Formula & Symmetry & Theory & Remark & Formation energy [eV per atom] \\
\hline
TaReGe & P-62m & HSE06 & - & -0.3 \\
strontium magnesium bismuth oxide SrMg$_2$Bi$_2$O$_8$ & R$\bar{3}$, no. 148 & AM05 & doubtful: it includes the strain energy of another functional's geometry & -1.5 \\
LaVO$_4$ (lanthanum orthovanadate) & I4$_1$/a, no. 88 & AM05 & - & -3.1 \\
Cs2GeBr3Cl2I & Cm & r²SCAN & doubtful: it includes the strain energy of another functional's geometry & -1.4 \\